Simulation summary

Hf-doped layered hexagonal AlN with charge-compensating cation vacancies (Hf on 6.25%, vacancies on 2.08% of cation sites), layers held flat (0% biaxial strain relative to the wurtzite phase's (0001) plane, one Al$_{44}$Hf$_3$N$_{48}$ SQS cell) was studied in r2SCAN+rVV10, where its ECN of Al equals 3.5, its average bond length l$_{av}$ of Al equals 1.827 Å, its ECN of Hf equals 4.4, its average bond length l$_{av}$ of Hf equals 2.012 Å, its ECN of N equals 3.4 and its average bond length l$_{av}$ of N equals 1.836 Å.

Within r2SCAN+rVV10, yttrium-doped Al$_{0.67}$Sc$_{0.33}$N, hexagonal BN-like polymorph with planarity enforced, 16.7% cation-site doping (-1% biaxial strain relative to the wurtzite phase's (0001) plane, one Al$_{24}$Sc$_{16}$Y$_8$N$_{48}$ SQS cell) is found to have an ECN of Al of 3.4, an average bond length l$_{av}$ of Al of 1.870 Å, an ECN of Sc of 4.3, an average bond length l$_{av}$ of Sc of 2.076 Å, an ECN of Y of 4.5 and an average bond length l$_{av}$ of Y of 2.207 Å.

Within r2SCAN+rVV10, orthorhombic HfO$_2$ (Pbcn, nonpolar) with cation substitution levels of 3.12% Al and 3.12% Y and a compensating O-site vacancy fraction of 1.56% (no applied stress, one SQS realization with cell contents Hf$_{30}$AlYO$_{63}$) is found to have an ECN of Al of 4.9, an average bond length l$_{av}$ of Al of 1.871 Å, an ECN of Hf of 5.8, an average bond length l$_{av}$ of Hf of 2.079 Å, an ECN of Y of 5.9 and an average bond length l$_{av}$ of Y of 2.240 Å.

Within r2SCAN+rVV10, Ca-Ti co-doped h-BN-like AlN (8.33% Ca, 8.33% Ti of cation sites), constrained to be planar (+2% biaxial strain relative to the wurtzite phase's (0001) plane, one Al$_{40}$Ca$_4$Ti$_4$N$_{48}$ SQS cell) is found to have an ECN of Al of 3.9, an average bond length l$_{av}$ of Al of 1.886 Å, an ECN of Ca of 4.7, an average bond length l$_{av}$ of Ca of 2.171 Å, an ECN of Ti of 4.5 and an average bond length l$_{av}$ of Ti of 1.952 Å.

In-Gd co-doped h-BN-like AlN (16.7% In, 16.7% Gd of cation sites), constrained to be planar (no applied stress, one SQS realization with cell contents Al$_{32}$In$_8$Gd$_8$N$_{48}$) was studied in r2SCAN+rVV10, where its ECN of Al equals 4.0, its average bond length l$_{av}$ of Al equals 1.957 Å, its ECN of In equals 4.5, its average bond length l$_{av}$ of In equals 2.177 Å, its ECN of Gd equals 4.7 and its average bond length l$_{av}$ of Gd equals 2.265 Å.

Be+Zr co-substituted rocksalt AlN (cation-site fractions: 16.7% Be, 16.7% Zr) (no applied stress, one SQS realization with cell contents Al$_{32}$Be$_8$Zr$_8$N$_{48}$) was studied in r2SCAN+rVV10, where its ECN of Al equals 5.7, its average bond length l$_{av}$ of Al equals 2.034 Å, its ECN of Zr equals 5.6, its average bond length l$_{av}$ of Zr equals 2.154 Å, its ECN of Be equals 3.1 and its average bond length l$_{av}$ of Be equals 1.755 Å.